Relaxed structures from a DFT study of Hg on Ge's site in Ge (Fd-3m); at the measured lattice

They can include metastable forms, forms that only their symmetry keeps from distorting, and reference structures, such as a clean host or a free molecule. Many lattices were held, and may come from another functional. Learned potentials proposed many of the starting structures, and made any amorphous part.

A supercell with the defect (215 Ge and 1 Hg atoms, net moment 2 μB), relaxed in HSE06:
216
Lattice="-16.9712 0.0001 0 -0.0001 16.9732 0 0 0 -16.9735" pbc="T T T"
Ge -16.268 0.707 -16.265
Ge -10.611 0.705 -16.264
Ge -4.953 0.701 -16.263
Ge -13.435 3.539 -16.269
Ge -7.785 3.533 -16.263
Ge -16.26 6.36 -16.262
Ge -10.608 6.364 -16.265
Ge -13.44 9.192 -16.272
Ge -7.779 9.19 -16.266
Ge -2.124 9.2 -16.262
Ge -16.266 12.018 -16.272
Ge -10.611 12.019 -16.268
Ge -4.948 12.024 -16.268
Ge -13.439 14.848 -16.268
Ge -7.781 14.848 -16.264
Ge -2.123 14.85 -16.265
Ge -2.124 3.502 -16.234
Ge -4.98 6.363 -16.234
Ge -12.022 2.12 -14.851
Ge -6.364 2.122 -14.852
Ge -12.022 7.782 -14.857
Ge -0.71 7.776 -14.854
Ge -14.852 10.606 -14.859
Ge -9.194 10.61 -14.854
Ge -12.022 13.437 -14.854
Ge -6.366 13.437 -14.85
Ge -0.704 13.436 -14.857
Ge -14.848 16.265 -14.853
Ge -9.193 16.267 -14.851
Ge -0.708 2.095 -14.825
Ge -14.842 4.948 -14.844
Ge -9.197 4.949 -14.849
Ge -3.539 4.945 -14.847
Ge -6.39 7.778 -14.826
Ge -3.538 10.617 -14.844
Ge -3.537 16.261 -14.849
Ge -13.439 0.708 -13.438
Ge -7.779 0.706 -13.437
Ge -2.127 0.691 -13.421
Ge -16.268 3.535 -13.437
Ge -10.611 3.534 -13.435
Ge -4.953 3.532 -13.431
Ge -13.43 6.369 -13.43
Ge -7.794 6.36 -13.422
Ge -2.125 6.361 -13.437
Ge -16.265 9.193 -13.438
Ge -10.607 9.194 -13.439
Ge -4.951 9.19 -13.437
Ge -13.437 12.021 -13.443
Ge -7.778 12.019 -13.438
Ge -2.117 12.028 -13.43
Ge -4.952 14.848 -13.435
Ge -16.264 14.851 -13.439
Ge -10.608 14.851 -13.439
Ge -14.848 2.123 -12.021
Ge -9.192 2.12 -12.024
Ge -3.537 2.118 -12.018
Ge -12.017 4.947 -12.018
Ge -6.367 4.949 -12.019
Ge -0.706 4.952 -12.021
Ge -14.848 7.783 -12.021
Ge -9.198 7.781 -12.017
Ge -3.533 7.78 -12.021
Ge -12.019 10.611 -12.029
Ge -6.363 10.61 -12.022
Ge -0.704 10.61 -12.021
Ge -14.846 13.439 -12.029
Ge -9.192 13.438 -12.025
Ge -3.539 13.441 -12.017
Ge -12.021 16.267 -12.024
Ge -6.366 16.266 -12.024
Ge -0.706 16.26 -12.017
Ge -16.264 0.709 -10.607
Ge -10.608 0.709 -10.607
Ge -4.953 0.704 -10.605
Ge -13.439 3.538 -10.605
Ge -7.781 3.534 -10.605
Ge -2.123 3.535 -10.607
Ge -16.264 6.367 -10.606
Ge -10.606 6.371 -10.609
Ge -4.951 6.363 -10.607
Ge -13.431 9.199 -10.611
Ge -7.777 9.194 -10.608
Ge -2.12 9.194 -10.606
Ge -16.259 12.027 -10.611
Ge -10.606 12.023 -10.61
Ge -4.948 12.019 -10.605
Ge -13.435 14.853 -10.61
Ge -7.777 14.85 -10.607
Ge -2.115 14.852 -10.609
Ge -12.022 2.124 -9.193
Ge -6.367 2.12 -9.194
Ge -0.705 2.127 -9.193
Ge -9.198 4.947 -9.198
Ge -14.848 4.956 -9.191
Ge -3.53 4.956 -9.194
Ge -12.013 7.785 -9.202
Ge -6.359 7.782 -9.193
Ge -0.702 7.784 -9.191
Ge -14.846 10.612 -9.2
Ge -9.187 10.611 -9.196
Ge -3.53 10.61 -9.191
Ge -12.019 13.44 -9.197
Ge -6.362 13.436 -9.194
Ge -0.702 13.446 -9.202
Ge -14.847 16.272 -9.196
Ge -9.192 16.267 -9.195
Ge -3.539 16.261 -9.198
Ge -13.438 0.713 -7.777
Ge -7.778 0.708 -7.776
Ge -2.118 0.7 -7.785
Ge -16.267 3.542 -7.775
Ge -10.611 3.538 -7.775
Ge -4.949 3.538 -7.782
Ge -13.418 6.369 -7.797
Ge -7.786 6.369 -7.785
Ge -2.119 6.368 -7.776
Ge -16.259 9.2 -7.782
Ge -10.604 9.199 -7.783
Ge -4.945 9.191 -7.775
Ge -13.433 12.025 -7.781
Ge -7.773 12.021 -7.778
Ge -2.118 12.04 -7.797
Ge -4.949 14.848 -7.776
Ge -16.259 14.855 -7.783
Ge -10.606 14.853 -7.779
Ge -14.853 2.128 -6.362
Ge -9.195 2.123 -6.367
Ge -3.539 2.114 -6.374
Ge -6.372 4.947 -6.374
Ge -12.024 4.956 -6.367
Ge -0.705 4.962 -6.356
Ge -14.82 7.784 -6.395
Ge -9.194 7.782 -6.366
Ge -3.523 7.784 -6.356
Ge -12.015 10.612 -6.369
Ge -6.357 10.606 -6.363
Ge -0.703 10.638 -6.395
Ge -14.846 13.443 -6.369
Ge -9.187 13.439 -6.368
Ge -3.531 13.435 -6.367
Ge -12.02 16.273 -6.368
Ge -6.364 16.264 -6.367
Ge -0.705 16.266 -6.366
Ge -2.127 3.534 -4.955
Ge -16.236 6.403 -4.982
Ge -4.953 6.361 -4.956
Ge -13.434 9.199 -4.956
Ge -2.085 9.225 -4.981
Ge -16.259 12.025 -4.956
Ge -10.604 12.027 -4.956
Ge -13.432 14.855 -4.955
Ge -7.777 14.851 -4.95
Ge -16.266 0.71 -4.948
Ge -10.608 0.709 -4.95
Ge -4.952 0.707 -4.947
Ge -13.441 3.541 -4.948
Ge -7.78 3.535 -4.947
Ge -10.61 6.367 -4.95
Ge -7.777 9.192 -4.949
Ge -4.945 12.018 -4.948
Ge -2.12 14.849 -4.95
Ge -3.61 4.879 -3.559
Ge -0.649 7.84 -3.596
Ge -12.023 2.127 -3.538
Ge -6.391 2.096 -3.535
Ge -0.711 2.126 -3.532
Ge -14.862 4.963 -3.54
Ge -9.195 4.953 -3.536
Ge -12.024 7.784 -3.541
Ge -6.36 7.776 -3.533
Ge -14.82 10.638 -3.54
Ge -9.194 10.61 -3.539
Ge -3.524 10.6 -3.54
Ge -12.013 13.446 -3.542
Ge -6.359 13.436 -3.538
Ge -0.702 13.435 -3.541
Ge -14.848 16.266 -3.539
Ge -9.198 16.26 -3.538
Ge -3.534 16.265 -3.537
Hg -2.091 6.4 -2.156
Ge -16.235 9.225 -2.159
Ge -13.43 0.7 -2.125
Ge -7.794 0.692 -2.116
Ge -2.125 0.707 -2.118
Ge -16.262 3.535 -2.115
Ge -10.609 3.535 -2.12
Ge -4.982 3.506 -2.121
Ge -13.441 6.368 -2.124
Ge -7.777 6.361 -2.118
Ge -10.61 9.193 -2.123
Ge -4.953 9.199 -2.117
Ge -13.418 12.04 -2.125
Ge -7.786 12.028 -2.125
Ge -2.119 12.019 -2.124
Ge -16.264 14.849 -2.123
Ge -10.607 14.853 -2.128
Ge -4.951 14.85 -2.12
Ge -14.842 2.115 -0.704
Ge -9.197 2.119 -0.706
Ge -3.541 2.117 -0.704
Ge -6.369 4.947 -0.702
Ge -12.022 4.956 -0.713
Ge -14.861 7.783 -0.719
Ge -9.194 7.78 -0.71
Ge -12.024 10.61 -0.713
Ge -6.371 10.617 -0.705
Ge -0.703 10.599 -0.719
Ge -14.847 13.435 -0.712
Ge -9.198 13.441 -0.704
Ge -3.53 13.437 -0.712
Ge -12.017 16.261 -0.703
Ge -6.367 16.262 -0.706
Ge -0.706 16.264 -0.709
Ge -0.689 4.88 -0.632
Ge -3.608 7.803 -0.632

A supercell with the defect (215 Ge and 1 Hg atoms), relaxed in HSE06:
216
Lattice="-16.9712 0.0001 0 -0.0001 16.9732 0 0 0 -16.9735" pbc="T T T"
Ge -16.26 0.702 -16.262
Ge -10.609 0.703 -16.259
Ge -4.954 0.699 -16.261
Ge -13.431 3.53 -16.265
Ge -7.786 3.533 -16.262
Ge -16.284 6.338 -16.3
Ge -10.61 6.362 -16.265
Ge -13.443 9.188 -16.272
Ge -7.783 9.198 -16.262
Ge -2.152 9.181 -16.293
Ge -16.27 12.015 -16.272
Ge -10.615 12.02 -16.264
Ge -4.957 12.027 -16.264
Ge -13.439 14.844 -16.264
Ge -2.125 14.848 -16.264
Ge -7.784 14.85 -16.259
Ge -2.1 3.507 -16.247
Ge -4.98 6.39 -16.247
Ge -6.363 2.123 -14.851
Ge -14.854 4.946 -14.862
Ge -3.534 4.954 -14.872
Ge -12.027 7.777 -14.857
Ge -0.727 7.763 -14.888
Ge -14.857 10.601 -14.859
Ge -9.201 10.608 -14.85
Ge -3.54 10.608 -14.858
Ge -12.027 13.432 -14.852
Ge -0.709 13.431 -14.856
Ge -14.85 16.257 -14.85
Ge -12.018 2.119 -14.844
Ge -0.709 2.093 -14.83
Ge -9.198 4.95 -14.846
Ge -6.393 7.777 -14.829
Ge -6.368 13.44 -14.845
Ge -9.192 16.269 -14.845
Ge -3.537 16.261 -14.846
Ge -16.278 9.181 -13.457
Ge -13.439 0.705 -13.434
Ge -7.776 0.71 -13.43
Ge -2.125 0.691 -13.422
Ge -16.268 3.534 -13.443
Ge -10.607 3.534 -13.429
Ge -4.947 3.54 -13.446
Ge -13.439 6.363 -13.44
Ge -7.795 6.362 -13.422
Ge -2.125 6.362 -13.445
Ge -10.615 9.193 -13.436
Ge -4.954 9.191 -13.442
Ge -13.441 12.018 -13.44
Ge -7.783 12.02 -13.433
Ge -2.125 12.024 -13.435
Ge -16.266 14.844 -13.436
Ge -10.61 14.85 -13.436
Ge -4.952 14.852 -13.429
Ge -14.851 2.124 -12.027
Ge -9.188 2.122 -12.016
Ge -3.535 2.127 -12.028
Ge -12.023 4.945 -12.019
Ge -6.359 4.952 -12.028
Ge -0.708 4.952 -12.031
Ge -14.857 7.774 -12.032
Ge -9.2 7.78 -12.018
Ge -3.535 7.779 -12.031
Ge -12.028 10.607 -12.027
Ge -6.363 10.607 -12.025
Ge -0.713 10.601 -12.031
Ge -14.852 13.431 -12.027
Ge -9.195 13.438 -12.022
Ge -3.541 13.438 -12.017
Ge -12.022 16.265 -12.022
Ge -6.364 16.271 -12.017
Ge -0.707 16.259 -12.018
Ge -16.264 0.71 -10.609
Ge -10.606 0.71 -10.604
Ge -4.947 0.716 -10.606
Ge -13.442 3.537 -10.604
Ge -7.77 3.54 -10.606
Ge -2.121 3.539 -10.611
Ge -16.271 6.363 -10.61
Ge -10.606 6.373 -10.606
Ge -4.947 6.366 -10.611
Ge -13.44 9.193 -10.615
Ge -7.777 9.195 -10.608
Ge -2.124 9.187 -10.61
Ge -16.265 12.018 -10.615
Ge -10.61 12.022 -10.611
Ge -4.95 12.017 -10.603
Ge -13.437 14.849 -10.611
Ge -7.776 14.854 -10.603
Ge -2.114 14.853 -10.606
Ge -12.021 2.125 -9.195
Ge -6.361 2.125 -9.188
Ge -0.704 2.129 -9.195
Ge -9.187 4.946 -9.195
Ge -14.852 4.957 -9.193
Ge -3.53 4.956 -9.195
Ge -12.019 7.781 -9.204
Ge -6.356 7.782 -9.195
Ge -0.703 7.784 -9.191
Ge -14.852 10.606 -9.202
Ge -9.189 10.611 -9.199
Ge -3.529 10.605 -9.193
Ge -12.022 13.437 -9.198
Ge -6.362 13.437 -9.194
Ge -0.706 13.439 -9.204
Ge -14.848 16.27 -9.2
Ge -9.192 16.268 -9.193
Ge -3.54 16.27 -9.197
Ge -13.434 0.711 -7.779
Ge -7.774 0.712 -7.776
Ge -2.112 0.708 -7.779
Ge -16.265 3.541 -7.773
Ge -10.604 3.542 -7.777
Ge -4.94 3.545 -7.769
Ge -13.422 6.367 -7.794
Ge -7.776 6.374 -7.777
Ge -2.118 6.367 -7.772
Ge -16.26 9.199 -7.776
Ge -10.609 9.198 -7.788
Ge -4.946 9.192 -7.772
Ge -13.437 12.02 -7.786
Ge -7.775 12.023 -7.778
Ge -2.119 12.035 -7.794
Ge -16.261 14.849 -7.788
Ge -10.605 14.853 -7.778
Ge -4.945 14.854 -7.777
Ge -14.849 2.125 -6.364
Ge -9.192 2.123 -6.369
Ge -3.533 2.119 -6.359
Ge -12.024 4.953 -6.37
Ge -6.362 4.951 -6.357
Ge -0.695 4.969 -6.353
Ge -14.822 7.781 -6.389
Ge -9.199 7.782 -6.368
Ge -3.516 7.791 -6.352
Ge -12.019 10.611 -6.373
Ge -6.36 10.608 -6.363
Ge -0.705 10.636 -6.389
Ge -14.847 13.439 -6.373
Ge -9.188 13.439 -6.369
Ge -3.534 13.434 -6.37
Ge -12.018 16.271 -6.369
Ge -6.363 16.266 -6.369
Ge -0.705 16.259 -6.369
Ge -16.26 0.699 -4.954
Ge -16.233 6.402 -4.965
Ge -10.613 6.367 -4.951
Ge -13.434 9.199 -4.956
Ge -7.786 9.198 -4.952
Ge -2.083 9.225 -4.964
Ge -16.259 12.025 -4.956
Ge -10.609 12.026 -4.958
Ge -13.432 14.85 -4.957
Ge -2.12 14.844 -4.952
Ge -10.602 0.71 -4.95
Ge -4.946 0.708 -4.942
Ge -13.438 3.541 -4.946
Ge -7.777 3.54 -4.942
Ge -2.099 3.544 -4.93
Ge -4.935 6.388 -4.923
Ge -4.945 12.02 -4.946
Ge -7.776 14.855 -4.949
Ge -0.661 7.823 -3.587
Ge -12.02 2.12 -3.54
Ge -6.39 2.095 -3.536
Ge -0.691 2.109 -3.527
Ge -3.622 4.853 -3.547
Ge -14.858 4.951 -3.539
Ge -9.199 4.955 -3.533
Ge -12.027 7.783 -3.539
Ge -6.374 7.795 -3.524
Ge -14.823 10.635 -3.542
Ge -9.199 10.613 -3.538
Ge -3.536 10.599 -3.538
Ge -12.013 13.445 -3.542
Ge -6.366 13.437 -3.54
Ge -0.704 13.431 -3.539
Ge -14.845 16.26 -3.538
Ge -9.198 16.261 -3.538
Ge -3.532 16.258 -3.534
Ge -16.238 9.222 -2.16
Ge -13.409 0.679 -2.126
Ge -7.793 0.693 -2.112
Ge -2.12 0.702 -2.117
Ge -16.199 3.478 -2.103
Ge -10.611 3.531 -2.118
Ge -4.986 3.499 -2.091
Ge -13.439 6.361 -2.126
Ge -7.782 6.367 -2.116
Hg -2.084 6.409 -2.096
Ge -10.614 9.194 -2.123
Ge -5.007 9.259 -2.097
Ge -13.421 12.037 -2.125
Ge -7.808 12.049 -2.125
Ge -2.127 12.02 -2.126
Ge -16.263 14.845 -2.123
Ge -4.955 14.848 -2.118
Ge -10.607 14.852 -2.121
Ge -14.8 2.071 -0.706
Ge -9.198 2.119 -0.703
Ge -3.53 2.109 -0.694
Ge -0.681 4.824 -0.727
Ge -12.024 4.95 -0.71
Ge -6.374 4.956 -0.695
Ge -14.868 7.774 -0.725
Ge -9.198 7.785 -0.705
Ge -3.655 7.808 -0.722
Ge -12.028 10.608 -0.711
Ge -0.713 10.591 -0.724
Ge -6.415 10.659 -0.706
Ge -14.85 13.43 -0.711
Ge -9.205 13.447 -0.702
Ge -3.537 13.434 -0.709
Ge -12.012 16.254 -0.702
Ge -6.367 16.26 -0.703
Ge -0.702 16.259 -0.705
